{"compound": "Zn4O3S", "space_group": "No. 121", "system": "-0.8% uniaxial strain along [110]", "method": "B3LYP", "calculated band gap [eV]": 2.64}